DFT results

According to r2SCAN+rVV10, trigonal Ti2WS2Se2Te2 (P3m1) (in the unit cell of WMo2S2Se2Te2) has a calculated energy band gap of 0.0 eV. At the HSE06 level, monoclinic Cu5AgNi2 (C2/m) (biaxial ε∥ = -1%, (010) plane) shows a calculated energy band gap of 0.0 eV. At the HSE06+D3 level, triclinic tungsten sulfide tetrabromide (P-1) (P = 0.5 GPa) shows a calculated energy band gap of 2.2 eV. According to DD-r2SCANH, ScZrTaO6 (P-31c) has a calculated energy band gap of 5.6 eV.